Simulation summary

We ran r²SCAN on tetragonal Hf5Mn4Pt (space group No. 123) and found that its DOS at E_F with SOC is 0.77 per eV per atom and its cohesion energy calculated with SO coupling is 5.07 eV atom⁻¹.
We ran r2SCAN+rVV10 on monoclinic Y4NiTeSe2 (space group No. 10) and found that its shortest Y–Ni bond length is 2.76 Å, its shortest Y–Se bond length is 2.84 Å and its shortest Y–Te bond length is 3.00 Å.
When rhombohedral Sc4MgIr2Zn (space group No. 166) is calculated with r²SCAN, the ρλ along the worst axis is 17.6 ×10⁻¹⁶ Ω m².
We ran r2SCAN+rVV10 on monoclinic Rb2Na2P2Se6 (space group No. 12) and found that its calculated direct band gap is 2.58 eV.